Calculated properties

| formula | space group | system | theory | remark | result |
|---|---|---|---|---|---|
| Pd₃Te₄ | C2/m, #12 | (201̄)-oriented surface | r2SCAN+rVV10 | - | E_surf 0.44 J/m^2 |
| CdZnTe₂ | I4̄2d, #122 | - | r²SCAN | - | max. principal κL (300 K, BTE, r2SCAN) 5.62 W/(m K) |
| NbCuAl | Amm2, #38 | - | r²SCAN | - | ρel-ph (T = 300 K, lowest-resistivity direction) 38.74 μΩ·cm |
| SrV₃O₇ | Pmmn, #59 | - | r2SCAN+DMFT at 600 K with no U on the anions, paramagnetic, at long wavelengths | - | long-wavelength index of refraction from dynamical mean-field theory 2.111 |
| Zn4Te3Se | R3m | - | r²SCAN | - | magnetic moment per atom 0.00 μB per atom |
| Ba₄Ti₃O₁₀ | Fmm2, #42 | - | r2SCANh | - | formation energy per atom -3.38 eV per atom |
| DyAgTe₂ | P4̄2₁m, #113 | - | HSEsol | 4f levels left out | calculated smallest direct band-gap energy Eg,dir 1.47 eV |
| Fe₄Co₃Ge | R3̄m, #166 | - | r²SCAN | - | calculated band gap 0.00 eV |
| Rb₂InGe₄As₇ | Cm, #8 | no spin | r2SCAN+rVV10 | - | calculated smallest direct band-gap energy Eg,dir 0.51 eV |
| LiTl | Fd3̄m, #227 | - | r²SCAN | - | magnetic moment per atom 0.00 μB per atom |
| BaSn₃ | P6₃/mmc, #194 | (101̄0)-oriented surface | r²SCAN | - | electron work function 2.57 eV |
| Sc₂Ti₂N₃ | C2/m, #12 | - | r²SCAN | - | magnetic moment per atom 0.16 μB per atom |